| formula | space group | case | method | result | experimental value |
|---|---|---|---|---|---|
| trigonal GeSi2 (11-20) surface | P3m1, #156 | H-passivated thin film, t = 5.8 Å | hybrid DFT (HSE06) | calculated min. direct gap 2.155 eV | - |
| monoclinic Mn2PAsS6 | Cm, #8 | - | DFT (r2SCAN) | largest local spin magnetic moment μ_spin 3.804 μ_B | - |
| tetragonal NdOI | P4/nmm, #129 | freestanding sheet, 1L | PBE+D3(BJ) | vacuum work function 5.18 eV | - |
| bcc lead | - | - | DFT (r2SCAN) | cell length a 3.966 angstrom; density 11.03 g cm⁻³; average distance from each atom to its closest neighbor 3.435 angstrom; average bond length from Pb to its 8 closest atoms 3.435 angstrom | Pb (Fm-3m): density 11.34 g/cm³ (at STP) |
| Ga5N2As3 | Cm | neutral As vacancy (site 1 of 2), 30-atom cell | PBEsol+D3(BJ) | calculated gap between the highest occupied and lowest unoccupied levels 0.000 eV | - |
| orthorhombic GeSc2SeTe3 | Imm2, #44 | - | MACE-MPA-0 (machine-learned potential) | E_f -0.91 eV atom⁻¹ | - |
| orthorhombic boron nitride | Fmm2, #42 | freestanding sheet, 1L | r²SCAN+rVV10 | valence band maximum below the vacuum level 6.05 eV | - |
| SnGeSi4N8 | Pm | neutral N vacancy (site 1 of 8), 28-atom cell | DFT (PBEsol) | total magnetic moment per cell 0.958 μ_B; largest local spin magnetic moment μ_spin 0.134 μ_B | - |
| trigonal Mg3CdZn2O6 | P3m1, #156 | neutral Cd-on-Mg antisite defect (site 1 of 3), cell size N_atoms = 36 | DFT (PBE) | avg. 1NN radial relaxation around the defect (+ outward, − inward) 0.198 angstrom; displacement d_max of the most displaced host atom 0.205 angstrom | - |
| trigonal CdZnSSe | P3m1, #156 | substitutional In on the Zn site (site 3 of 3), 1 of 9 replaced | DFT (PBE) | cell length a 4.140 angstrom; c lattice constant 20.42 angstrom; ⟨dNN⟩ (dopant site, 4-fold coordination) 2.736 angstrom; ΔV_atom/V_atom 2.280 % | - |
| beta-silicon nitride | - | substitutional C on the N site (site 1 of 2), 1 of 16 replaced | DFT (PBEsol) | substitutional energy 3.83 eV | - |
| Fe2SeTe | P-6m2 | - | PET-OMat-S (machine-learned potential) | compression modulus 60 GPa | - |